First-principles data

a collision-limit estimate on ωB97M-V//PBE0-D3(BJ) predicts that the gas-phase reaction BiMe2(OH) → BiMe2 + OH (remark: not checked against measurements) has an upper-limit estimate of log10(k$_∞$ / s⁻¹) at T = 200 °C of -15.9, an upper-limit estimate of log10(k$_∞$ / s⁻¹) at T = 300 °C of -10.1 and an upper-limit estimate of log10(k$_∞$ / s⁻¹) at T = 400 °C of -6.1.
a collision-limit estimate on r²SCAN-D4//PBE0-D3(BJ) predicts that the gas-phase reaction Se(NHMe)2 → Se(NHMe) + NHMe (remark: not checked against measurements) has an upper-limit estimate of log10(k$_∞$ / s⁻¹) at T = 200 °C of -0.9, an upper-limit estimate of log10(k$_∞$ / s⁻¹) at T = 300 °C of 2.6 and an upper-limit estimate of log10(k$_∞$ / s⁻¹) at T = 400 °C of 5.1.